First-principles data

compound & space group & case & lab value & theory & result \\
\hline
periclase (MgO) & - & (0 0 1) face, d$_{slab}$ = 12.7 Å & bulk MgO (Fm-3m): band gap 7.8 eV (direct) & HSE06 & theoretical E$_{gap}$ 4.95 eV \\
monoclinic SnMoSe$_2$S$_2$ & Pm & - & - & LDA (VWN) & near-Fermi-level density of states (DOS, window half-width ≈ 0.4 eV) 0.333 states/eV per atom \\